r²SCAN ΔSCF run on amorphous InGaO_x (In/Ga = 1/5), O atom (neighbours Ga at 1.86 Å (which has 4 O), Ga at 1.88 Å (4 O), Ga at 1.96 Å (3 O); 2.9 Å from the defect) at an O vacancy (charge 0; the missing O was bonded to 3 Ga; nearest metals Ga at 1.4 Å, Ga at 1.5 Å, Ga at 2.3 Å, Ga at 2.7 Å and Ga at 3.4 Å) (remark: not checked against measurements; a learned potential made the glass; includes a lasting rearrangement of the glass) finished: O 1s chemical shift in binding energy, referenced to the average of all O sites in the defect-free film = 0.65 eV
r²SCAN run on interstitial O in a non-crystalline In-Ga-Zn mixed oxide (In:Ga:Zn = 1:1:4 by moles of metal), at a site where it rests at charge 0 as a peroxide ion, with O bonded to Zn at 2.09 Å, Zn at 2.48 Å, In at 2.58 Å, and O bonded to Zn at 2.07 Å, In at 2.20 Å, In at 2.23 Å (remark: a learned potential made the glass; not checked against measurements, and a related check on crystals missed; one site in one model) finished: (-2/0) thermodynamic transition level above the valence band edge = 0.48 eV
r²SCAN+SOC run on BaPdSn3 in #107, DFT-r2SCAN optimised crystal structure finished: product of bulk resistivity and electron mean free path for current along a, with constant mean free path = 18.6 ×10⁻¹⁶ Ω m², product of bulk resistivity and electron mean free path for current along c, with constant mean free path = 26.1 ×10⁻¹⁶ Ω m², ρλ (constant λ, from direction-averaged σ) = 20.6 ×10⁻¹⁶ Ω m²
LAK on r²SCAN geometries run on glassy InGaZnO4, Zn atom (bonded to 5 O; 1.93 Å from the defect) at an O vacancy (charge +2; the missing O was bonded to 1 Ga and 2 Zn; nearest metals Zn at 1.9 Å, Ga at 2.1 Å, Zn at 2.6 Å, Zn at 2.8 Å and Zn at 3.3 Å) (remark: such values missed their lab check; a learned potential made the glass) finished: ⁶⁷Zn NMR quadrupolar coupling parameter C_Q = 19.4 MHz
CCSD(T)//ωB97X-D3(BJ) run on (CH3)2CHNHCH(CH2)CH3 + H channel of gas-phase HNiPr2 dissociation, parent molecule: diisopropylamine (remark: not checked against measurements) finished: BDE at 0 K = 4.31 eV
LAK on r²SCAN geometries run on InGaZnO4 (R3m) with [Ge_In] = 7.7×10²⁰ cm⁻³ (6.25% of all In sites), crystal with separate Ga and Zn layers, neutral dopants in a periodic supercell, undoped r2SCAN lattice parameters, without SOC (remark: the same calculation in HSE06 missed its lab check) finished: Fermi level with the valence band maximum set to zero = 2.844 eV, increase in the optical gap ΔEg,opt = 0.874 eV, m*_opt (electrons) = 0.399 m₀, bare plasma frequency ωp = 1.63 eV
ωB97M-V/SMD//B3LYP-D4 run on the aqueous cleavage of the Si-N bond of Si(NHSiH3)2(OH)-NHSiH3 (a cluster model of silicon nitride) by F⁻, 3 further explicit waters, etchant at 1 mol/L, associative path (remark: this method missed its lab check; in ωB97M-V/SMD it lies below a neighboring minimum, so is no barrier from that side) finished: Gibbs free energy of the second transition state (H transfer) relative to the separated reactants at 25 °C = 61.1 kJ mol⁻¹, Gibbs free energy change from the isolated reactants to the third transition state (coupled Si-N cleavage and H transfer) at 25 °C = 64.0 kJ mol⁻¹
HSE06-D3(BJ)//r²SCAN+rVV10 run on clean Si(001)-(2×1) under −3.0% biaxial strain, reaction As (adatom) + Si (top layer) → As (top layer) + Si (adatom) (an adatom's exchange into the top layer), 2.22 nm² surface cell (remark: not checked against measurements; a bare dimer is flat rather than buckled in some state) finished: barrier height = 1.12 eV, reverse barrier height Eb,rev = 0.92 eV, effective energy barrier (largest climb from any state to any later state on the path) = 1.12 eV
ωB97M-V//ωB97X-D3(BJ) run on gas-phase dissociation tmeda⁺ → (CH3)2NCHCH2N(CH3)2 + H⁺, parent molecule: tetramethylethylenediamine (remark: not checked against measurements) finished: ΔE_diss(0 K) = 10.02 eV
ωB97M-V//r²SCAN+rVV10 run on α-cristobalite SiO2(101) with 4.9 single silanols per nm², reaction O-SiMe3* + H2O2 → O-SiMe2(OMe)* + H2O (oxidant's insertion; following O-H* + SiMe3(NMe2) → O-SiMe3* + HNMe2; the grafted Si is bonded to one O of the surface), 1.63 nm² cell (remark: not checked against measurements) finished: activation energy with respect to the adsorbed reactant = 2.06 eV, ETS − E(separated reactants) = 1.39 eV, activation energy of the reverse reaction starting from the adsorbed products = 5.71 eV
r²SCAN+rVV10 run on hydroxylated monoclinic HfO2(-111), with 2.3 terminal OH and 2.3 bridging OH per nm², reaction O-Hf(C5H5)(NMe2)2* + H2O → O-Hf(C5H5)(NMe2)(OH)* + HNMe2 (co-reactant's ligand exchange; following O-H* + HfCp(NMe2)3 → O-Hf(C5H5)(NMe2)2* + HNMe2; the grafted Hf is bonded to two O of the surface), 1.31 nm² cell (remark: not checked against measurements; includes a rearrangement after desorption) finished: energy of desorption of the gaseous product = -0.98 eV
ωB97M-V//ωB97X-D3(BJ) run on gas-phase elimination of the NH2⁻ anion from SiH2(NH2)⁻ to leave SiH2 (remark: not checked against measurements) finished: ΔE_diss(0 K) = 3.71 eV
PBE0-D3(BJ)//ωB97X-D3(BJ) run on gaseous Ir(NMe2)2⁺, triplet, cation of: bis(dimethylamido)iridium (remark: the singlet is spin-contaminated, so the true gap is probably about twice this; a ground state's spin is unsure) finished: singlet–triplet electronic energy gap (ES − ET) = 0.09 eV
HSE06 run on diamond cubic Si in #227, substitutional Au next to a H interstitial defect, charge +1, spin 1/2, about C1 symmetry, nucleus: Si with 4 Si at 2.36 to 2.37 Å, 3.8 Å from the atom with the most spin (remark: the isotropic part lacks core polarization) finished: ²⁹Si Fermi contact term = -15.2 MHz, anisotropic ²⁹Si hyperfine constant b (A∥ = a + 2b) = -4.08 MHz
r²SCAN + transition-state theory with r²SCAN vibrations run on Al adatom on fcc Al(210), unreconstructed surface (remark: this method missed its lab check; this ideal face wouldn't be stable in equilibrium) finished: log10 of the defect diffusion coefficient in cm²/s at 300 °C perpendicular to [001] = -8.7
PBEsol ΔSCF on r²SCAN+rVV10 geometries run on Ru(0001), with a quarter layer of O in hcp hollows (2×2), C atom (in C4H10Ga; bonded to 3 H and C; one of 2 alike) of reacted GaEt3 (split into C4H10Ga (on Ru) and C2H5 (on Ru)), coverage 0.99 per nm² (remark: its lab check passed, but had no case like this; other products may be lower) finished: EB(C 1s) (EF = 0, calibrated to one experimental line) = 284.07 eV
rev-vdW-DF2 run on solid In(iPr-guan)3, molecular crystal, space group P-1, 2 formula units per primitive cell (remark: this method missed its lab check on differences between like compounds; melting and decomposition are ignored; this method overstates metal-organics' vapor pressures, on average over tenfold; this functional's sublimation energies depend on the pseudopotentials) finished: log10 vapour pressure (Pa) at 25 °C = -7.6, log10 vapour pressure (Pa) at 150 °C = 0.0, log10 vapour pressure (Pa) at 200 °C = 1.9, log10 vapour pressure (Pa) at 250 °C = 3.4, T_subl at p_sat = 1 Torr = 480 K
ωB97M-V/C-PCM//B3LYP-D4 run on the aqueous reaction H2O2 + Ge(OH)2(OGeH3)2 → Ge(OH)2(OOH)(OGeH3) + GeH3(OH), undissociated molecules at 1 mol/L in pure water, no explicit solvent (remark: checked against only a few measurements) finished: free energy of reaction ΔGr (T = 25 °C) = 19.1 kJ mol⁻¹
r²SCAN run on tetragonal (P42/nmc) Hf0.5Zr0.5O2, clamped to the polar phase's (111) plane at -2% biaxial strain, in its own lowest orientation, one quasi-random Hf16Zr16O64 cell (remark: the same calculation in r2SCAN+rVV10 missed its lab check; the tetragonal cell is distorted, and is tetragonal only on average) finished: relative energy (polar Pca2_1 film = 0) = 16.7 meV per formula unit
rev-vdW-DF2 run on SiCl4 adsorbed on the Si-terminated C54-TiSi2(111) surface precovered with 8.8 Si atoms/nm², surface cell area 1.36 nm² finished: longest Cl-Si bond length in the adsorbate = 2.04 Å
PBEsol ΔSCF on r²SCAN+rVV10 geometries run on Si0.5Ge0.5(100)-(2×1):H with one H per dimer atom, surface Si atom (bonded to H and 2 Ge, and to O of the adsorbate; 0.3 Å above the adsorbate-free surface's top heavy atom) beside adsorbed atomic O, adsorbate coverage of 0.82 per nm² (remark: one random arrangement of the alloy; a bond of the surface opens) finished: BE(Si 2p3/2) relative to E_vac of the surface prior to adsorption (single-line experimental calibration) = 105.04 eV, ΔEB(Si 2p3/2) relative to the substrate line = 0.95 eV
harmonic transition-state theory on rev-vdW-DF2 run on reaction Al(acac)(CH3)2* → Al(CH3)2* + acac* on Al-terminated θ-CuAl2(001), acac: acetylacetonate (remark: this method missed its lab check on barriers; the surface itself rearranges) finished: common logarithm of the rate constant of the back reaction in s⁻¹ per site, at 300 °C and unit coverages = 9.7
ωB97M-V//ωB97X-D3(BJ) run on gas-phase ion-pair formation e⁻ + WF5(SMe) → WF5⁻ + SMe⁺ + e⁻ (remark: not checked against measurements) finished: thermodynamic threshold (T = 0 K) = 8.98 eV
rev-vdW-DF2 run on 0°-aligned WSe2/WSe2 bilayer (bottom layer AbA, top layer BcB), -1% in-plane biaxial strain, sites labeled bottom to top, uppercase for anions and lowercase for cations (remark: not checked against measurements) finished: calculated band gap = 1.4 eV
harmonic transition-state theory on rev-vdW-DF2 run on conversion of adsorbed CH3C(CH)NC and adsorbed oxygen into adsorbed CH3C(C)NC and adsorbed OH on Ni(111) (remark: this method missed its lab check on barriers) finished: log10 of the forward reaction rate per site in s⁻¹ at unit coverages and 200 °C = 1.7, log10 of the forward reaction rate per site in s⁻¹ at unit coverages and 300 °C = 3.7, log10 of the forward reaction rate per site in s⁻¹ at unit coverages and 400 °C = 5.2, common logarithm of the rate constant of the back reaction in s⁻¹ per site, at 300 °C and unit coverages = 3.5
LDA run on Sc-substituted wurtzite AlN (25% of all cation sites) with neighboring c-plane cation layers filled one by one, Al36Sc12N48 periodic cell, no epitaxial constraint, relaxed lattice finished: static dielectric constant perpendicular to c at fixed strain = 9.72, static dielectric constant parallel to c at constant strain, ε∥^S = 10.94
r²SCAN run on amorphous InZnO_x (In/Zn = 1/3), O atom (bonded to 1 In and 3 Zn; 3.26 Å from the defect) at an O vacancy holding one H (charge -1; as H on metal; the missing O was bonded to 1 In and 3 Zn; nearest metals Zn at 1.5 Å, Zn at 1.8 Å, In at 2.0 Å, Zn at 2.5 Å and Zn at 3.1 Å) (remark: not checked against measurements; a learned potential made the glass; it may ionize in a larger cell; metals trap two of the electrons, and in HSE06 such forms are almost never as stable as charge +1; without the cell's charged background, about 0.2 eV higher per unit of positive charge; with the core hole its sign may differ) finished: O 1s BE shift (initial state only) vs. mean O BE of the defect-free film = -0.02 eV, change in the atom's initial-state O 1s binding energy on introducing the defect = -0.16 eV
r²SCAN+rVV10 run on a free-standing (-111) film of 3 cation layers cut from monoclinic (P21/c) Hf0.5Zr0.5O2, Hf and Zr in alternate planes, in-plane lattice relaxed, with areas as cut, bare (remark: the same calculation in HSE06 missed its lab check; the k-mesh can miss a band edge) finished: ionisation potential from the bulk valence band maximum averaged over the two faces = 7.21 eV
r²SCAN run on monoclinic O2Zr in #14, Al atom occupying a Zr lattice site next to a N atom occupying an O lattice site, O site (3 × Zr, 2.05–2.16 Å), q = +2 (remark: such values missed their lab check) finished: initial-state O 1s BE shift vs. pristine bulk (one atom at 3.4 Å from the defect center, lower-valued of 2 distinct environments there) = 0.32 eV, O 1s BE(defective) − BE(pristine), initial state only, single atom, higher-valued of 2 kinds of site at 3.4 Å from the defect centre = 0.44 eV, initial-state chemical shift of the oxygen 1s binding energy for one atom 3.5 Å from the centre of the defect, referenced to the perfect lattice = 0.73 eV, initial-state chemical shift of the oxygen 1s binding energy for one atom 4.2 Å from the centre of the defect, referenced to the perfect lattice = 0.29 eV, initial-state chemical shift of the oxygen 1s binding energy for one atom 5.4 Å from the centre of the defect, referenced to the perfect lattice = 0.64 eV
r²SCAN run on amorphous GaZnO_x (Ga/Zn = 1/5), Zn atom (neighbours O at 1.90, 1.96 and 2.06 Å; nearest metal Zn at 2.65 Å; 1.83 Å from the defect) with the most spin in its sphere at an O vacancy (charge +1; the missing O was bonded to 4 Zn; nearest metals Zn at 1.8 Å, Zn at 1.9 Å, Zn at 2.0 Å, Zn at 2.4 Å and Zn at 3.1 Å) (remark: a learned potential made the glass; this form is never the stable one in HSE06) finished: local s spin magnetization inside the PAW sphere = 0.060 electrons, p-orbital spin population in the atom's PAW sphere = 0.058 electrons, nd↑ − nd↓ in the atom's PAW sphere = 0.010 electrons
scalar-relativistic Hartree-Fock run on isolated neutral B–In atom pair, lowest state found, head-on (180° c.m. scattering), c.m. energies (remark: not checked against measurements) finished: apsis of the collision at 1 eV = 1.773 Å, apsis of the collision at 3 eV = 1.631 Å, apsis of the collision at 10 eV = 1.393 Å, apsis of the collision at 30 eV = 1.111 Å, apsis of the collision at 100 eV = 0.824 Å, apsis of the collision at 300 eV = 0.610 Å
optB88-vdW//r²SCAN+rVV10 run on bare Mo(110), inhibitor layer of methanesulfonic acid (bound by MeSO3H → CH3SO3* + ½ H2), 1.54 nm² cell (remark: r2SCAN+rVV10 missed its lab check on layers' densities and losses) finished: ΔE_rxn per added molecule, 0 → 0.7 nm⁻² = -2.60 eV, ΔE_rxn per added molecule, 0.7 → 1.3 nm⁻² = -2.62 eV, ΔE_rxn per added molecule, 1.3 → 2 nm⁻² = -2.67 eV, ΔE_rxn per added molecule, 2 → 2.6 nm⁻² = -2.54 eV, ΔE_rxn per added molecule, 2.6 → 3.3 nm⁻² = -2.62 eV, ΔE_rxn per added molecule, 3.3 → 3.9 nm⁻² = -2.71 eV